DFT results

formula; space group; system; method; remark; result
(1 1 0) Ir3CoSi2 surface; #26; 10.4 Å film; hybrid DFT (HSE06); -; net magnetic moment 0.29 μB per atom
Ag9In2Ga; #123; neutral V_In defect, 24-atom cell; DFT (LDA); -; density of states within about 0.4 eV of the Fermi level 0.311 states/eV per atom
Ba2La2CuAgO8; Amm2; -; vdW-DF-C09; doubtful: it includes the strain energy of another functional's geometry; formation energy -2.40 eV per atom
ordered Ga1.5Al0.5NP; #38; neutral P_Al defect, 32-atom cell, from the pure elements; hybrid DFT (HSE06); doubtful: it includes the strain energy of another functional's geometry; formation energy 2.80 eV
Pd3AgCu2; P-3m1; -; DFT (r2SCAN); -; "lattice constant a 2.751 Å; lattice constant c 13.03 Å; density 10.77 g/cm³; mean distance to the nearest neighbour 2.633 Å; shortest distance between two atoms 2.608 Å"
(11-20) SrNiH6 surface; #166; 7.0 Å film; DFT (PBEsol); -; ionization potential 5.22 eV
TaNbO5; #10; neutral Ta_Nb defect, 28-atom cell, from the pure elements; OFR2; doubtful: it includes the strain energy of another functional's geometry; formation energy -0.58 eV
BaZnGa2Al; I-4m2; neutral Al interstitial, 25-atom cell, from the pure elements; DFT (PBEsol); -; formation energy 2.21 eV
CaTlInPbBr6; #146; -; SevenNet-0 (machine-learned potential); -; formation energy -1.32 eV per atom
211 MAX phase Nb2AlC; -; Ag_Al defect, 25% Ag; hybrid DFT (HSE06); -; density of states within about 0.4 eV of the Fermi level 0.333 states/eV per atom
ordered HfSnS2.5Se1.5; #6; neutral V_Se defect (site 3 of 3), 24-atom cell; optB86b-vdW; doubtful: the moment doesn't fit the electron count, so bands are partly filled on this k-mesh; "calculated widest gap near the Fermi level 0.464 eV; calculated gap between filled and empty levels 0.000 eV"
Sr2Rh5Zn5; #47; neutral B_i defect, 24-atom cell; DFT (PBEsol); -; density of states within about 0.4 eV of the Fermi level 0.550 states/eV per atom
IrCoGe2; Fm-3m; (110) surface, 4.2 Å film; optB86b-vdW+SOC; doubtful: it includes the strain energy of another functional's geometry; surface energy 1.03 J/m²
Na2LaYTeS3; #6; -; DFT (PBEsol); -; calculated band gap 1.40 eV
GaO; -; (110) film, about 9 Å thick, with Al for the outermost Ga; hybrid DFT (HSE06); doubtful: this k-mesh is coarse for a metal; work function 4.78 eV
(1 0 0) TiFePt2 surface; #139; 7.7 Å film; DFT (r2SCAN); doubtful; net magnetic moment 0.57 μB per atom
CoPd2Ge5Sb3; #1; -; r2SCAN+rVV10; -; density of states within about 0.4 eV of the Fermi level 0.355 states/eV per atom
ThTlAuSe3; #63; -; PBE0; -; median energy of the optical transitions 5.574 eV
Ga2AsSb; Pmn21; -; hybrid DFT (HSE06); -; "lattice constant a 4.182 Å; lattice constant b 16.72 Å; lattice constant c 5.905 Å; density 5.406 g/cm³; mean distance to the nearest neighbour 2.511 Å; shortest distance between two atoms 2.461 Å"
TiCr5Si2; #115; -; DFT (r2SCAN); -; volume 11.8 Å³ per atom
Pb4SnS2Se3; R-3m; -; DFT (PBEsol); -; "elastic constant C44 49.80 GPa; Poisson's ratio (Hill average) 0.263; longitudinal speed of sound in a polycrystal 3.573 km/s; transverse speed of sound in a polycrystal 2.026 km/s; elastic Debye temperature 223.8 K"
Fe3Te8; #148; Ni_Fe defect, 1 in 9; HSE12; -; "net spin moment of the cell 11.94 μB; largest spin moment on one atom 2.248 μB"
Cd2BiAsO6; #36; neutral H_i defect, 40-atom cell, from the pure elements; r2SCAN+SOC; doubtful: it includes the strain energy of another functional's geometry; formation energy 1.22 eV
ScAgTe2; R3m; (11-20) surface, 6.3 Å film; hybrid DFT (HSE06); -; calculated band gap 1.66 eV